Calculations on the Hf-Ag-Sn compound HfAg$_5$Sn$_2$ (Pmm2) with DFT-r2SCAN yield a lattice constant a of 4.707 Å, a lattice constant b of 5.890 Å, a lattice constant c of 5.613 Å, a density of 10.19 g/cm³, a mean distance to the nearest neighbour of 2.914 Å and a shortest distance from Hf to its first shell of neighbours of 2.953 Å.